First-principles data

crystal, symmetry, functional, bulk modulus [GPa], experiment
cubic NaGeB3, Pa-3, r2SCAN meta-GGA, 106, -
orthorhombic Ca2WO5, Pna21, r2SCAN+U, 103, -
cubic Mg3Ir4Al, Im-3m, DFT (PBEsol), 181, -
orthorhombic ZrPdSb, Pnma, r2SCAN meta-GGA, 139, -
Cu6WO12, R-3, r2SCAN meta-GGA, 80, -
tetragonal LaTe2S, I41/amd, r2SCAN+rVV10, 47, -
monoclinic ordered In0.75Ga0.25S, Pm, r2SCAN meta-GGA, 27, -
trigonal InGa2P3, P3m1, r2SCAN+rVV10, 81, -
TaMo, P4/nmm, r2SCAN meta-GGA, 239, -
BaGeO3, P63cm, r2SCAN meta-GGA, 76, -
orthorhombic NaCaBr3Cl2, Pnma, r2SCAN meta-GGA, 11, -
YIn7N8, P3m1, r2SCAN+rVV10, 139, -
NiGeS, P213, r2SCAN+rVV10, 129, -
simple cubic BaBiO3, -, r2SCAN meta-GGA, 122, BaBiO3 (C2/m): bulk modulus = 157 GPa (high-pressure X-ray diffraction)
trigonal Rb4Pd, P-3m1, r2SCAN meta-GGA, 5, -
orthorhombic BaNi2F6, Pnma, r2SCAN+U, 77, -